First-principles data

* inverse spinel Mn2FeO4 (space group Imma): PBE+U volume 12 Å³/atom
* KPdF3 (space group Pnma): GGA-PBE volume 16 Å³/atom
* LiVIr2 (space group Fm-3m): HSE calculated band gap 0.0 eV
* Pt2CdZn3 (space group Cmmm): r²SCAN bulk modulus 119 GPa
* GdTa2Ge2 (space group P4/mmm): r²SCAN energy of formation -0.5 eV/atom
* Mg3In2Te6 (space group C2): GGA-PBE net moment 0.0 μB/atom
* SnClF (space group Pnma): HSE calculated band gap 3.9 eV
* ZnP2O6 (space group P1): r²SCAN energy of formation -2.2 eV/atom; vs experiment: ZnP2O6 (phase not stated): formation enthalpy = -497.9 kcal/mol (single crystal, 298.15 K)
* LiLuRh (space group Pnma): GGA-PBE volume 18 Å³/atom
* YTa2Ni9 (space group R-3m): r²SCAN shear modulus 92 GPa, Young's modulus 240 GPa
* beta-ZrNCl: diffusion Monte Carlo on cohesion (with LDA's fixed nodes) cohesive energy by diffusion Monte Carlo 6.11 eV per atom
* KAlTiO4 (space group I-4): HSE calculated least direct gap 6.20 eV